W22N23 (Cmmm) by r2SCAN → B0 360 GPa
Cs3P7 (P4_1) by r2SCAN → B0 12 GPa
defect chalcopyrite CdGa2Se4, start: r²SCAN by G₀W₀@r²SCAN → minimum direct G0W0 band gap (r2SCAN starting point) 2.80 eV, offset of the smallest direct gap above the band gap in G0W0 starting from r2SCAN 0.00 eV; vs experiment: smallest direct gap = 2.5 eV (photoconductivity)
LaC9 (C2/m) by r²SCAN+rVV10 → shear modulus 97 GPa, Young modulus 225 GPa
Be13C5N2 (R3m) by r2SCAN → ΔHf -0.47 eV atom⁻¹
PtAl (P6_3/mmc) by r2SCAN → shear modulus 40 GPa, Young modulus 110 GPa
(111)-oriented Sr(NO3)2 surface (Pa-3) by r2SCAN → surface formation energy 0.26 J/m^2
ScHfSn (P4/nmm) by r2SCAN → calculated density 8.12 g/cm3, ΔE vs. competing phases 6 meV per atom, cohesive energy Ec 5.11 eV atom⁻¹, density of states at the Fermi energy 0.52 per eV per atom
TiNb4S9 (P6_3/mmc) by LDA → ΔHf -1.23 eV atom⁻¹
BaSrCaH4Cl2 (I4mm) by a fit to the RPA's screening (on r²SCAN's bands) → screening wavenumber 1.26 Å⁻¹
NaRhSi (P4/nmm) by r2SCAN → mean E_vac for a set of vacancies 1.84 eV
AgCu3Cl4 (I-42m) by r2SCAN → magnetic moment per atom 0.00 μB per atom
Ca2Sn (P-62m) by HSE06 → calculated smallest direct gap 0.45 eV, calculated SOC-corrected band gap 0.29 eV; vs experiment: Ca2Sn (Pnma): band gap = 0.9 eV (298 K), band gap = 0.9 eV (298 K, from conductivity slope or optical absorption edge, not stated which)
MoGa2 (Fddd) by PBE0 → magnetic moment per atom 0.00 μB per atom
PbGeS4 (P2_1/c) by HSE06 with spin-orbit coupling → difference between the direct and fundamental band gaps (HSE06+SOC) 0.09 eV, HSE06 energy gap without minus with spin-orbit interaction 0.43 eV
(10-12)-oriented Lu3Ni7B2 surface (P6_3/mmc), no spin by r2SCAN → surface formation energy 2.08 J/m^2
Zr2VAl3 (Cmcm) by r2SCAN → calculated E_gap 0.00 eV
CaLaAl2O5F (Cmc2_1) by r2SCAN → calculated density 5.12 g/cm3, cohesive energy Ec 6.37 eV atom⁻¹
Pt4ZnSn7 (P-43m), H in an interstitial position (H_i) by BEEF-vdW → change in total magnetization of the cell upon insertion of one H atom 0.00 μ_B
Ni9Cu3Zn4N4 (Pm-3m) by r2SCAN → calculated density 8.12 g/cm3, cohesive energy Ec 4.01 eV atom⁻¹, density of states at the Fermi energy 0.464 per eV per atom
CuTe2O4Br (Pca2_1) by r²SCAN+rVV10 → magnetic moment per atom 0.00 μB per atom
CsSi3P3 (C2/m) by r²SCAN+rVV10 → calculated density 3.04 g/cm3, ΔE vs. competing phases 4 meV per atom, cohesive energy Ec 4.08 eV atom⁻¹
LiAgAl2Se4 (I-4) by r²SCAN+rVV10 → magnetic moment per atom 0.00 μB per atom
Ta2WSb (P4/nmm) by r2SCAN → calculated density 13.83 g/cm3, ΔE vs. competing phases 100 meV per atom, cohesive energy Ec 6.67 eV atom⁻¹, density of states at the Fermi energy 0.44 per eV per atom